NbRuNiCu (space group Pmmm) | vdW-DF2 | formation energy from the elements: -0.2 eV/atom
YTiSi (space group P4/nmm, No. 129) | r2SCAN meta-GGA | formation energy from the elements: -0.7 eV/atom
K2SrMgP2 (space group P-4m2, No. 115) | r2SCAN meta-GGA | formation energy from the elements: -0.8 eV/atom
Na2LiInBr2Cl4 (space group P1) | r2SCAN+D3(BJ)-ATM | formation energy from the elements: -1.8 eV/atom
Sc6Bi4SeS (space group C2/m, No. 12) | SevenNet-l3i5 (machine-learned potential) | formation energy from the elements: -1.0 eV/atom
LiGaS2 (lithium gallium sulfide) (space group P-4m2, No. 115) | rSCAN | formation energy from the elements: -1.2 eV/atom
NaO (sodium peroxide) (space group P63/mmc, No. 194) | SevenNet-l3i5 (machine-learned potential) | formation energy from the elements: -1.1 eV/atom; vs measured: Na2O2 (P-62m): formation enthalpy -505 kJ/mol (298 K)
TaNbMoNi (space group F-43m) | WC | formation energy from the elements: -0.1 eV/atom